{"formula": "[Sr(C10H12N2O8)(H2O)3]²⁻(aq)", "case": "tricapped trigonal prismatic, singlet, ligand bound by 2 amine N and 4 carboxyl O; ligand, in any protonation state: ethylenediaminetetraacetate", "xc": "ωB97M-V/SMD//B3LYP-D4 with no outer waters", "intrinsic atomic orbital charge on Sr [e]": 1.75, "intrinsic atomic orbital charge on the ethylenediaminetetraacetate ligand [e]": -3.72, "mean intrinsic atomic orbital charge per water ligand [e]": -0.01, "intrinsic atomic orbital charge on the most positive H [e]": 0.422}
{"formula": "titanium disilicide", "sg": "Cmcm, orthorhombic", "case": "O atoms randomly occupying interstitial sites, 6.1 per 100 lattice sites, begun on the site that a later DFT search found", "xc": "PBEsol", "typical distance from O to the nearest O [Å]": 3.66, "typical distance from O to the nearest Ti [Å]": 2.09, "typical distance from O to the nearest Si [Å]": 1.72, "typical distance from Ti to the nearest Ti [Å]": 3.25, "typical distance from Ti to the nearest Si [Å]": 2.54, "typical distance from Si to the nearest Si [Å]": 2.41}
{"formula": "α-quartz SiO2(10-10) with 7.6 vicinal silanols per nm²", "case": "reaction O-H* + Si2Cl6 → O-Si(SiCl3)Cl2* + HCl (first ligand exchange; SiCl3 = trichlorosilyl), 1.31 nm² cell", "xc": "r²SCAN+rVV10", "remark": "not checked against measurements", "adsorption energy before reaction (negative if bound) [eV]": -0.60, "reaction energy (from the separated reactants to the separated products) [eV]": -0.30, "reaction energy (from the separated reactants to the separated products, at the best site found) [eV]": -0.35, "reaction energy (from the separated reactants to the adsorbed products, before desorption) [eV]": -0.42, "desorption energy of the gaseous product [eV]": 0.12}
{"formula": "reaction TiCl4* → TiCl3* + Cl* on Al-terminated γ-TiAl(110) precovered with 6.6 C2H5 per nm²", "case": "1.37 nm² cell", "xc": "r²SCAN+rVV10//rev-vdW-DF2", "remark": "the same calculation in rev-vdW-DF2 missed its lab check on clean surfaces' barriers; the surface itself rearranges; the energy of spin polarization is rev-vdW-DF2's; the program warned about an electronic state; an adsorbed state may be short-lived; the saddle has no imaginary mode on a rigid slab; the layer rearranges into a higher form than its reference, and a lower one may exist; may include a further rebuilding of the surface; the slab's lower magnetic state isn't used", "activation barrier from the adsorbed reactant [eV]": 1.80}
{"formula": "one Nb atom in Rh(111) (substitutional site, top surface layer)", "xc": "r²SCAN+rVV10 on rescaled rev-vdW-DF2 geometries", "remark": "the same calculation in rev-vdW-DF2 missed its lab check on pure metals; the slab may have a lower magnetic state", "substitution energy (Nb taken from solid Nb, Rh returned to solid Rh) [eV]": -1.80, "segregation energy (from the like site 4.3 Å deep, negative if this site is favored) [eV]": 0.19}
{"formula": "2H-tungsten diselenide", "case": "chromium replacing tungsten (Cr_W)", "xc": "DD-RSH-CAM", "remark": "this method missed its lab check on levels", "emission width at 300 K (hole capture at charge -1) [eV]": 0.16}
{"formula": "monoclinic HfO2", "sg": "P21/c", "case": "S on O's site next to Zr on Hf's site, charge -1, spin 1/2, on the O site with 3 Hf at a mean 2.08 Å, about C1 symmetry, nucleus: Hf with 7 O at 2.05 to 2.25 Å, 3.3 Å from the atom with the most spin", "xc": "r²SCAN on HSE06 geometries", "remark": "hardly checked against measurements for such a metal; the isotropic part lacks core polarization", "isotropic ¹⁷⁷Hf hyperfine coupling a [MHz]": 2.18, "axial ¹⁷⁷Hf hyperfine coupling b (A∥ = a + 2b) [MHz]": -0.34}
{"formula": "reaction IrCp(CO)2* → Ir(CO)2* + (Cp)* on Ir(211) precovered with 7.7 CO per nm²", "case": "1.82 nm² cell", "xc": "harmonic transition-state theory on rev-vdW-DF2", "remark": "this method missed its lab check on clean surfaces' barriers; the saddle has no imaginary mode on a rigid slab; may be too fast, as any rise to the separated fragments isn't counted", "log10 of the reaction probability per collision from the gas (300 °C, if the layer doesn't block it)": 0.0}